Calculations on L12 ScRh₃ with r²SCAN + spin-orbit coupling + Boltzmann transport (remark: the same calculation in r2SCAN missed its lab check) yield a phonon-limited electron mean free path at 295 K, calculated as ρλ divided by the phonon-limited resistivity of 4.96 nm and a current-weighted electron mean free path at 295 K of 6.33 nm.
With r²SCAN+rVV10, we obtain for the reaction BuSH → SBu* + H* (by S-H scission, opening one of the surface's Si-Si bonds; BuSH = butanethiol) on Si(100)-(2×1), with one Cl on each dimer atom (1.18 nm² cell) (remark: this method missed its lab check on barriers) a ΔE‡ (from the adsorbed state) of 1.52 eV and an apparent activation energy relative to the separated reactants of 1.16 eV.
With RPBE//rev-vdW-DF2, we obtain for the reaction SiHI₃* → SiI₃* + H* on Ru/Si-terminated CsCl-type RuSi(110) (remark: the path may rise further; it probably has a faster way to split; only an estimate, as no saddle converged; the reactant is unbound in this method, so this means little) an activation energy from the adsorbed reactant of 0.18 eV.
With harmonic transition-state theory on RPBE//rev-vdW-DF2, we obtain for the reaction Ru(C2H5)Cp(CO)2* + O* → Ru(CH3CH)Cp(CO)2* + OH* on Ru(10-15) a base-10 logarithm of the per-site forward rate constant in s⁻¹ at 200 °C and unit coverages of -7.4, a base-10 logarithm of the per-site forward rate constant in s⁻¹ at 300 °C and unit coverages of -3.8, a base-10 logarithm of the per-site forward rate constant in s⁻¹ at 400 °C and unit coverages of -1.2 and a common logarithm of the rate constant of the back reaction in s⁻¹ per site, at 300 °C and unit coverages of -6.5.
With r²SCAN+rVV10, we obtain for a neutral Si atom on Ga's site in clean GaAs(111)A-2×2 (1.66 nm² cell) (remark: this method missed its lab check) a segregation energy from the fifth atomic layer to the top atomic layer (negative if favourable) of -0.40 eV and an energy of segregation to atomic layer 3 from atomic layer 5 (negative values favor segregation) of -0.21 eV.
With r2SCAN, we obtain for a Ni self-interstitial in trinickel silicide (Pm3̄m, #221) (remark: not checked against measurements; uses lower magnetic states in which it wasn't relaxed) an effective formation energy at 300 °C and exact stoichiometry of 3.60 eV.
With BEEF-vdW on rev-vdW-DF2 geometries, we obtain for an ordered monolayer of the thiol C4H10S (R-SH → RS* + H*, R = butyl, H* on a surface anion) on adsorbate-free monoclinic HfO₂(1̄11) surface (2.29 molecules per nm², 1 per cell) (remark: this kind of calculation missed its lab check; such changes were mostly too negative) a ΔWF upon coating (vacuum-level offset, band bending not included) of -0.71 eV.
Calculations on single Zn atom on freestanding pristine monolayer 1H-WS₂ (where it lands) with r²SCAN+rVV10 (remark: this method missed its lab check) yield a perpendicular distance from the mid-plane of the sheet of 4.42 angstrom.
Calculations on wurtzite AlN with B on 4.17% of the cation sites ((0001) film at -3% biaxial strain, one quasi-random Al46B2N48 cell, uniform polarization reversal through the layered hexagonal structure) with PBEsol yield a spontaneous polarization Ps (half the switched charge along c) of 151.1 μC cm⁻².
With r2SCAN, we obtain for H at the coincidence interface of Cu(111) with bcc Ta(110) (one solute atom per 0.78 nm², matched at 14:10 surface cells, rotated by 10.2°, Ta strained by 3.1% and -2.7%) (remark: not checked against measurements; an idealized interface, with no sites tried inside the Ta; the conductor would break within itself first) a free-surface segregation energy from an interstitial site in bulk Cu (negative if bound) (solute on the Ta fracture surface) of -1.46 eV.
Calculations on gaseous La(SH) (name: (sulfanyl)lanthanum) with r²SCAN-D4//ωB97X-D3(BJ) (remark: not checked against measurements) yield an adiabatic ionisation potential (AIP) of 5.64 eV, a vertical electron affinity EA_v of 0.80 eV, an EA_ad of 0.82 eV and a vertical detachment energy of the anion of 0.87 eV.
Calculations on a freestanding (110) thin film (t = 2.9 nm) of molybdenum (Im3̄m, #229) (13 atomic layers, 300 K, current along [001]) with PBEsol on rescaled r²SCAN geometries (remark: not checked against measurements) yield a width-normalized ballistic conductance at ΔEF = -0.2 eV of 46.7 G₀/nm, a width-normalized ballistic conductance at ΔEF = -0.1 eV of 48.9 G₀/nm, a width-normalized ballistic conductance at ΔEF = +0.1 eV of 52.0 G₀/nm and a width-normalized ballistic conductance at ΔEF = +0.2 eV of 55.8 G₀/nm.
With ωB97M-V//ωB97X-D3(BJ), we obtain for the gas-phase dissociation GeMe3(NEt2)⁺ → GeMe2(NEt2)⁺ + CH3 (remark: not checked against measurements) a dissociation energy at 0 K of 1.79 eV.
Calculations on an O atom (bonded to 1 In, 2 Ga and 1 Zn; 3.50 Å from the defect) at interstitial H (charge -1; as H on metal; nearest metals In at 1.9 Å, In at 2.0 Å, Zn at 2.2 Å, Ga at 3.2 Å and Zn at 3.3 Å) in a-InGaZnO₄ (low density, 5.53 g/cc) with LAK on r²SCAN geometries (remark: such values missed their lab check; a learned potential made the glass; usually not the lowest form at this charge) yield a ¹⁷O quadrupole coupling constant (C_Q) of 2.34 MHz.
Calculations on the gas-phase reaction Cr(iPr-fmd)3 → Cr(iPr-fmd)2 + iPr-fmd (iPr-fmd: N,N'-diisopropylformamidinato) with a collision-limit estimate on ωB97M(2)//PBE0-D3(BJ) (remark: not checked against measurements) yield a log10 of the upper limit to the high-pressure-limit rate constant (s⁻¹) at 200 °C of -10.7, a log10 of the upper limit to the high-pressure-limit rate constant (s⁻¹) at 300 °C of -4.9 and a log10 of the upper limit to the high-pressure-limit rate constant (s⁻¹) at 400 °C of -0.9.
With r²SCAN+rVV10, we obtain for a shorted capacitor of wurtzite AlN (0001) between Co(0001) electrodes (8 cation planes thick, hcp Co strained to fit the film, abrupt single-domain model) (remark: not checked against measurements) an average out-of-plane polar cation–anion displacement in the bulk of 0.59 angstrom.
Calculations on an isolated pair of neutral Lu and Hf atoms (lowest electronic state found, positive if the Hf end is positive) with scalar-relativistic r²SCAN yield a μ(R = 0.9 Å) of -0.07 D, a μ(R = 1 Å) of -0.07 D, a μ(R = 1.1 Å) of -0.06 D, a μ(R = 1.2 Å) of 0.01 D, a μ(R = 1.3 Å) of -0.06 D and a μ(R = 1.4 Å) of -0.15 D.
With HSE06 on r²SCAN geometries, we obtain for copper on a zinc site at an I1-type (0001) stacking fault in zinc oxide (P6₃mc, #186) (charge -1) (remark: not checked against measurements; the charge may not stay on the guest) a dopant segregation energy at the site closest to the fault plane, taken from the side of the polar fault with the lower dopant energy, negative values meaning segregation is favored of -0.003 eV and a dopant segregation energy at the most favorable site near the fault, taken from the side of the polar fault with the lower dopant energy, negative values meaning segregation is favored of -0.091 eV.
Calculations on an isolated O⁰–Pb⁰ atom pair (lowest electronic state found, spin-unrestricted) with scalar-relativistic r²SCAN yield a number of spin-up minus spin-down electrons with the atoms 1.8 Å apart of 0.00.
With r2SCAN, we obtain for an O atom (bonded to 3 In; 2.88 Å from the defect) at interstitial H (charge +1; as a hydroxyl; nearest metals In at 2.5 Å, In at 2.6 Å, In at 2.9 Å, In at 3.2 Å and Zn at 3.2 Å) in amorphous InZnO_x (In/Zn = 1/1) (remark: such values missed their lab check; a learned potential made the glass; includes a lasting rearrangement of the glass) a ¹⁷O quadrupole coupling constant (C_Q) of 4.79 MHz and a quadrupolar asymmetry parameter ηQ of 0.51.
With r2SCAN, we obtain for skutterudite LaRu₄P₁₂ a cell parameter a of 8.085 angstrom. In experiments on it, a = 8.056 Å (filled skutterudite, Sn flux grown).
Calculations on the reaction Cu(hfac)(vtms)* → Cu(vtms)* + hfac* on Al-terminated θ-CuAl2(001) precovered with 21.9 Cu per nm² (1.83 nm² cell, hfac: hexafluoroacetylacetonate, vtms: vinyltrimethylsilane, SiC5H12) with harmonic transition-state theory on r²SCAN+rVV10//rev-vdW-DF2 (remark: the same calculation in rev-vdW-DF2 missed its lab check on clean surfaces' barriers; the saddle has no imaginary mode on a rigid slab; the surface itself rearranges; counts from the reactant's rearranged layer; the layer is metastable; may be too fast, as any rise to the separated fragments isn't counted) yield a log10 of the reactive sticking coefficient at 300 °C of 0.0.
Calculations on the reaction GaCH3(g) → GaCH3* (adsorption of a growth species) on clean GaAs(111)B-2×2 (1.66 nm² cell) with r²SCAN+rVV10 (remark: not checked against measurements; a bond of the slab itself opens) yield an E_ads (negative for exothermic adsorption) of -2.02 eV.
With transition-state theory on optB88-vdW//r²SCAN+rVV10 (no better than guessing on published processes), we obtain for the initial uptake of (cyclopentadienyl)trimethoxohafnium after the inhibitor bis(dimethylamino)dimethylsilane (100 Pa; a full layer wherever it stays) on clean (110) surface of tungsten in comparison with amorphous SiO₂ bearing 4.1 OH per square nanometer (precursor at 10 Pa) (remark: r2SCAN+rVV10 missed its lab check on sticking probabilities; first steps on ideal surfaces, not a film's selectivity; one patch of a glass that a learned potential made; the slab has a lower form; this approach missed its lab check on selectivity; uptake on SiO2 is rough; uptake on W(110) is rough) a log10 of the uptake rate ratio of W(110) to SiO₂ at 150 °C of -10.6, a log10 of the uptake rate ratio of W(110) to SiO₂ at 250 °C of -8.8 and a log10 of the uptake rate ratio of W(110) to SiO₂ at 350 °C of -7.6.
With LAK on r²SCAN geometries, we obtain for a Zn atom (neighbours O at 1.91, 2.04 and 2.08 Å; nearest metal Zn at 2.58 Å; 2.01 Å from the defect) with the most spin in its sphere at an O vacancy holding one H (charge 0; as H on metal; the missing O was bonded to 4 Zn; nearest metals Zn at 2.0 Å, Zn at 2.0 Å, Zn at 2.0 Å, Zn at 2.2 Å and Zn at 3.2 Å) in amorphous multicomponent oxide with In, Ga and Zn cations in a mole ratio of 1:3:6 (remark: a learned potential made the glass; it may ionize in a larger cell; this form is never the stable one in HSE06) a Ns↑ − Ns↓ in the atom's PAW sphere of 0.094 electrons, a p-orbital spin population in the atom's PAW sphere of 0.068 electrons and a d spin density integrated over the atom's PAW sphere of -0.001 electrons.
With transition-state theory on HSE06-D3(BJ)//r²SCAN+rVV10, we obtain for the ligand transfer F* + BCl3 → Cl* + BFCl2, which hands Cl to a top Zr atom (originally bonded to 5 F and 3 O; already with 2 Cl in place of as many F) on surface-fluorinated monoclinic ZrO₂(1̄11) (F coverage: 18.0 atoms/nm²) (1.33 nm² cell) (remark: r2SCAN+rVV10 missed its lab check on barriers; a surface atom is also pulled from its site; the starting surface has a lower form; the surface is metastable, as it has a lower form) a log10 of the rate per vacant site in s⁻¹ for barrier crossing from the gas phase, 1 Torr and 150 °C of -4.1, a log10 of the rate per vacant site in s⁻¹ for barrier crossing from the gas phase, 1 Torr and 250 °C of -3.2, a log10 of the rate per vacant site in s⁻¹ for barrier crossing from the gas phase, 1 Torr and 350 °C of -2.5, a log10 of the surface reaction rate constant in s⁻¹ at 150 °C, from the adsorbed state of 0.5, a log10 of the surface reaction rate constant in s⁻¹ at 250 °C, from the adsorbed state of 2.6 and a log10 of the surface reaction rate constant in s⁻¹ at 350 °C, from the adsorbed state of 3.9.
Calculations on off-center C on the Si site in osmium monosilicide (Pm3̄m, #221) with PBEsol (remark: not checked against measurements) yield a ΔEf relative to the most stable C site (Os-rich limit set by E_f = 0 for a native defect) of 0.00 eV, a ΔEf relative to the most stable C site (Si-rich limit set by E_f = 0 for a native defect) of 1.99 eV and a defect formation energy relative to the lowest-energy C site, with chemical potentials halfway between their extremes of 0.00 eV.
Calculations on the gas-phase reaction e + BH₂(PH₃) → PH₃⁺ + BH₂ + 2e with r²SCAN-D4//ωB97X-D3(BJ) (remark: not checked against measurements) yield a thermodynamic threshold (T = 0 K) of 11.38 eV.
With HSE06, we obtain for B on C's site next to B on C's site in 4H-SiC (P63mc) (in its lowest form at each charge) (remark: not checked against measurements) a ΔE^f (q = 0, hydrostatic, ΔV/V0 = -1.5%) of 185 meV, a ΔE^f (q = 0, hydrostatic, ΔV/V0 = +1.5%) of -186 meV, a ΔE_form (-2% biaxial strain, (001) plane, q = 0) of 176 meV, a ΔE_form (+2% biaxial strain, (001) plane, q = 0) of -254 meV, a change in defect formation energy at -1% strain under uniaxial stress along [100] for charge state 0, most favorable orientation of -145 meV and a change in defect formation energy at +1% strain under uniaxial stress along [100] for charge state 0, most favorable orientation of -133 meV.
With ωB97M-V//ωB97X-D3(BJ), we obtain for gaseous B(OMe)3 (name: trimethoxyborane) an E(cation//cation) − E(cation//neutral) of -0.37 eV.
Calculations on the reaction Al(C2H5)3(g) + 1/4 [CuCl]4(g) → Cu(s) + Al(C2H5)2Cl(g) + 1/2 C2H4(g) + 1/2 C2H6(g) with ωB97M(2) with measured sublimation enthalpies (remark: the same calculation in ωB97M-V missed its lab check) yield an enthalpy change of the reaction at 298 K of -0.93 eV.
Calculations on an interstitial O atom in gallium nitride (charge -1, spin 1/2, about Cs symmetry, nucleus: O with 3 Ga at 1.80 to 2.11 Å, part of the defect, 2.1 Å from the atom with the most spin) with DD-PBE0 on HSE06 geometries (remark: this charge is never the stable one) yield an a_iso(¹⁷O) of -80.4 MHz, an anisotropic ¹⁷O hyperfine coupling constant b (A∥ = a + 2b) of -45.8 MHz and a spin-up minus spin-down electron count in the atom's Voronoi cell of 0.270 electrons.